Simulation summary

Within TASK on r2SCAN+rVV10 geometries, a shorted FeCAP made of (001)-oriented Pca21 HfO2 and Pt(111) electrodes (8 cation layers, mismatch taken up by straining the fcc Pt, abrupt interfaces, no domain walls, P = 0 taken at cubic fluorite) (remark: the same calculation in r2SCAN+rVV10 missed its lab check; the electrode is strained by up to 6.2%; an electrode reconstructed; includes any change in the interface's bonding) is found to have a ΔΦ_B for electrons (P away from electrode − P toward electrode) of -0.57 eV.
Within HSE06, a V_O-Y_Hf pair in tetragonal hafnium silicate (HfSiO4) in I4_1/amd, no. 141 (charge 0, spin 1/2, about Cs symmetry, nucleus: O with 1 Si at 1.62 Å, 1 Hf at 2.11 Å and 1 Y at 2.33 Å, 3.5 Å from the atom with the most spin, mean of 2 alike) (remark: this charge is never the stable one) is found to have a net p-electron spin within the atom's projector augmented-wave sphere of 0.008 electrons.
A V_Ge-P_Ge pair in diamond-cubic germanium (overall spin moment 0 μB when the defect charge is -1, 1 μB when it is -2) was studied in HISS (remark: the spin is unsure; such values missed their lab check), where its vertical emission energy for radiative electron capture at charge state -1 equals 0.38 eV, its vertical photoionisation energy for electron release from charge state -2 equals 0.60 eV, its vertical emission energy for recombination of a valence band hole with the defect in charge state -2 equals 0.46 eV and its vertical photoionization energy for hole emission from charge state -1 equals 0.69 eV.
Within PBE0-D3(BJ)//ωB97X-D3(BJ), electron-impact dissociative ionization of gaseous SnCl3(hfac) to neutral SnCl3 and a rearranged hfac⁺ cation, with 2 electrons leaving (hfac: hexafluoroacetylacetonato) (remark: not checked against measurements) is found to have a reaction threshold energy from thermochemistry at 0 K of 12.96 eV.